r2SCAN+rVV10 gives the reaction NH3(g) → NH2* + H* (dissociative adsorption; NH2 goes to the Ga atom and H to the P atom) at two bonded surface atoms (bare Ga and bare P) on clean GaP(110) surface (computational cell spanning 1.25 nm^2) a TS bond length of the new N-Ga bond of 1.94 Å, a TS bond length of the new H-P bond of 1.57 Å, a TS bond length of the scissile N-H bond of 1.67 Å and a transition-state ν_imag (lower bound) of 1016 cm-1.